{"formula": "HfZr3N4", "sg": "Cmmm, no. 65", "xc": "PBE", "electronic density of states near the Fermi level (within about 0.2 eV) [states/eV per atom]": 0.342}
{"formula": "NaLiTe2", "sg": "P63/mmc, no. 194", "xc": "PBEsol+D3(BJ)", "remark": "doubtful", "electronic density of states near the Fermi level (within about 0.2 eV) [states/eV per atom]": 0.062}
{"formula": "TiMoC", "sg": "P3m1", "xc": "r2SCAN", "electronic density of states near the Fermi level (within about 0.2 eV) [states/eV per atom]": 0.468, "mean Fermi velocity ⟨vF⟩ [10⁵ m/s]": 2.020}
{"formula": "AlAu", "sg": "R-3m, no. 166", "xc": "LDA", "electronic density of states near the Fermi level (within about 0.2 eV) [states/eV per atom]": 0.337}
{"formula": "ZrTiNi2", "sg": "Pm, no. 6", "xc": "AM05", "electronic density of states near the Fermi level (within about 0.2 eV) [states/eV per atom]": 0.744, "mean Fermi velocity ⟨vF⟩ [10⁵ m/s]": 2.342}
{"formula": "MnCoPd3Ni3", "sg": "Pmm2, no. 25", "xc": "PW91", "electronic density of states near the Fermi level (within about 0.2 eV) [states/eV per atom]": 1.087, "degree of spin polarisation around EF [%]": -69.72, "maximum spin magnetic moment on a single atom [Bohr magnetons]": 3.740}
{"formula": "YRh5", "sg": "P6/mmm, no. 191", "xc": "PBEsol", "electronic density of states near the Fermi level (within about 0.2 eV) [states/eV per atom]": 1.245}
{"formula": "HfZr3Si4", "sg": "Pm", "case": "on the lattice of HfTi3Si4", "xc": "PBEsol", "electronic density of states near the Fermi level (within about 0.2 eV) [states/eV per atom]": 0.217}
{"formula": "Li3Na", "sg": "Fm-3m, no. 225", "xc": "LDA", "electronic density of states near the Fermi level (within about 0.2 eV) [states/eV per atom]": 0.457, "mean Fermi velocity ⟨vF⟩ [10⁵ m/s]": 8.133, "G_VRH [GPa]": 4.00, "VRH Young's modulus [GPa]": 10.85, "C11 [GPa]": 13.10, "C12 [GPa]": 12.06}
{"formula": "CdHgSTe", "sg": "P4/mmm, no. 123", "case": "under 3 GPa", "xc": "PBEsol", "electronic density of states near the Fermi level (within about 0.2 eV) [states/eV per atom]": 0.298, "mean Fermi velocity ⟨vF⟩ [10⁵ m/s]": 7.501}
{"formula": "cubic perovskite BaNbO3", "sg": "Pm-3m", "xc": "MS2", "electronic density of states near the Fermi level (within about 0.2 eV) [states/eV per atom]": 0.253}
{"formula": "Sn4SiGe5", "sg": "R3m, no. 160", "xc": "r2SCAN", "electronic density of states near the Fermi level (within about 0.2 eV) [states/eV per atom]": 0.079}
{"formula": "ZrRuSi", "sg": "P-62m, no. 189", "case": "under 6 GPa", "xc": "r2SCAN", "remark": "doubtful", "electronic density of states near the Fermi level (within about 0.2 eV) [states/eV per atom]": 0.398}
{"formula": "Ag4Bi", "sg": "Ccce, no. 68", "case": "under 0.5 GPa", "xc": "r2SCAN+rVV10", "electronic density of states near the Fermi level (within about 0.2 eV) [states/eV per atom]": 0.300}
{"formula": "TaMo2CN2", "sg": "P-6m2", "case": "on the lattice of TaNb2CN2", "xc": "PBEsol", "electronic density of states near the Fermi level (within about 0.2 eV) [states/eV per atom]": 0.326, "directionally averaged bare plasma frequency [eV]": 4.018, "intraband plasma energy for polarisation parallel to the basal plane [eV]": 4.055, "intraband plasma frequency ωp (E ∥ c) [eV]": 3.945, "direction-averaged ρλ [10⁻¹⁶ Ω m²]": 14.09, "ab-plane ρ × λ [10⁻¹⁶ Ω m²]": 13.79}
{"formula": "TlNa2", "sg": "P6/mmm, no. 191", "xc": "PBE+SOC", "remark": "doubtful", "electronic density of states near the Fermi level (within about 0.2 eV) [states/eV per atom]": 0.456, "mean Fermi velocity ⟨vF⟩ [10⁵ m/s]": 5.042}